DFT results

When RhIn₂ (Pnma) is calculated with PET-OMat-S (machine-learned potential) (remark: doubtful: it relaxed to a cell whose proportions differ from the given one's by over 8%), the bulk modulus B0 is 83 GPa.

When BaAl (P-1) is calculated with DFT (r2SCAN), the bulk modulus B0 is 24 GPa.

When Zn₃MnO₄ (Pmmm) is calculated with rigid-ion Morse (force field), the bulk modulus B0 is 169 GPa.

When LaCoAl₆ (P4/mmm) (same cell size and shape as LaCoGa₆) is calculated with HSE03, the bulk modulus B0 is 100 GPa.